Calculated properties

kagome CoSn (101̄0)/tetragonal silver gallium sulfide (110) by r²SCAN+rVV10 -> shortest distance across 2.21 Å, interface dipole -0.566 eV
Pnnm FeAs2(010) on R3m InGaZnO4(11-20) by r²SCAN+rVV10 with HSE06 band edges -> valence offset (film less substrate) 1.56 eV, conduction offset (film less substrate) -0.105 eV